{"compound": "bixbyite Sc2O3", "system": "Vac_O-mediated N_O diffusion, 1- charge state", "method": "HSE06", "remark": "this method missed its lab check", "activation energy for 3D migration [eV]": 2.95}
{"compound": "pyrite-type FeSe2", "system": "S_Se center", "method": "r²SCAN with HSE06 band edges", "(+1/0) thermodynamic transition level above the valence band edge [eV]": 1.21, "donor ionization energy (+1/0) [eV]": 0.38}
{"compound": "chalcopyrite InAlAs2", "space_group": "I-42d", "system": "interstitial Al, in the growth that favours it most", "method": "r²SCAN+rVV10 with HSE06 band edges", "formation energy (EF = Eg/2) [eV]": 3.07}
{"compound": "C", "space_group": "Fd-3m", "system": "Vac_C-S_C associate", "method": "HSE06", "E_bind ((S_C–Vac_C)^× from S_C^• + Vac_C′, energy cost of separating the pair) [eV]": 9.39, "E_bind ((S_C–Vac_C)′ from S_C^× + Vac_C′, energy cost of separating the pair) [eV]": 9.52, "E_bind ((S_C–Vac_C)′′ from S_C^× + Vac_C′′, energy cost of separating the pair) [eV]": 9.71}
{"compound": "Bi2 Ca1 Mg2", "space_group": "P-3m1", "system": "(0001) facet, Mg termination above Bi, from the bulk band edges", "method": "r²SCAN+rVV10", "ionization potential (IP) [eV]": 3.68}
{"compound": "geikielite (MgTiO3)", "space_group": "R-3", "system": "(0001) facet, Mg termination above 3 O", "method": "r2SCAN", "isotropic part of the surface stress tensor (positive for tension) [N/m]": -2.5}
{"compound": "Ba2 Ga1 Rh2", "space_group": "R-3m", "method": "r²SCAN+rVV10", "M_tot (monolayer) [μB per formula unit]": 0.49, "vertical distance between the top and bottom atoms of a layer [Å]": 4.94, "single-layer strain on separation from the parent crystal [%]": 0.3, "interlayer d-spacing of the bulk [Å]": 9.44, "closest atomic contact between neighboring layers [Å]": 4.40}
{"compound": "orthorhombic perovskite CaZrS3", "system": "Ni_Zr center", "method": "r²SCAN with HSE06 band edges", "remark": "further charges may be stable", "acceptor ionization energy (0/-1) [eV]": 0.45, "(0/-1) thermodynamic transition level below the conduction band edge [eV]": 1.58, "(-1/-2) thermodynamic transition level above the valence band edge [eV]": 0.56, "(-1/-2) thermodynamic transition level below the conduction band edge [eV]": 1.47}